First-principles data

As measured, SiO2 (amorphous) has an electron affinity of 0.9 eV (298 K). With DFT-HSE06, we obtain for a (21-30)-oriented silicon dioxide surface (space group P6_322) (outermost layer O, subsurface Si2O, O and O, from the bulk band edges) a CBM depth below vacuum of 3.36 eV.